H3STl (Pmc2_1) by r2SCAN+rVV10 → principal component of the electric field gradient at the thallium site 5.75 ×10²¹ V/m², η of the EFG at Tl 0.34, principal component of the electric field gradient at the sulfur site 15.6 ×10²¹ V/m², η of the EFG at S 0.03, absolute value of the nuclear quadrupole coupling constant of sulfur 26.2 MHz, highest zero-field quadrupole resonance frequency of the S nuclei 13.1 MHz
La2NiIr (Amm2) by r2SCAN → Ir 5d orbital occupancy per atom 8.1, barycentre of the filled part of the Ir 5d band referenced to the Fermi energy -2.48 eV
MoPt4Ti5 (P4/mmm) by r2SCAN → average volume of titanium atoms by Bader partitioning 9.8 Å³, average volume of molybdenum atoms by Bader partitioning 20.5 Å³, average volume of platinum atoms by Bader partitioning 21.9 Å³
Ag9Ge2NO11 (P1) by r2SCAN → pressure coefficient of the band gap dE_g/dP 11.5 meV/GPa, calculated derivative of the band gap with respect to ln V -0.71 eV, calculated volume deformation potential of the minimum direct band gap -0.51 eV, B 61.5 GPa
CeCuGe (P6_3/mmc) by r2SCAN → CIE L* 73, color coordinate a* 1, b* 8, colour coordinate C* (CIELAB) 8
KSbTe3Zn (P2_1/m) by r2SCAN+rVV10 → calculated smallest valence-to-conduction band separation at the same k-point 1.63 eV, calculated band gap including spin-orbit coupling 1.16 eV
NbZn2 (P63/mmc) by r2SCAN → calculated band-gap energy 0.00 eV
KSn(CO3)(PO4) (P21) by r2SCAN → volume 14.2 Å³/atom
CoGa2 (Cmcm) by r2SCAN → Fermi-level density of states 0.27 per eV per atom
IrYZn (P-62m) by r2SCAN → imaginary dielectric function ε2 (interband only) at 0.5 eV 36, imaginary dielectric function ε2 (interband only) at 0.75 eV 45, imaginary dielectric function ε2 (interband only) at 1 eV 34, imaginary dielectric function ε2 (interband only) at 1.25 eV 41, imaginary dielectric function ε2 (interband only) at 1.5 eV 37, imaginary dielectric function ε2 (interband only) at 2 eV 23
Ca3SiZn3 (C2/m) by r2SCAN → principal component of the electric field gradient at the silicon site -1.08 ×10²¹ V/m², η of the EFG at Si 0.41
C14H13BClF2N3O (P-1) by r2SCAN+rVV10 shifted to the HSE06 gap → long-wavelength index of refraction 2.02, ε∞ 4.10, real refractive index (589 nm) 2.53, optical anisotropy Δn in the long-wavelength limit 1.041, birefringence at 589 nm 2.061, direct absorption onset at α = 1 μm⁻¹ 2.32 eV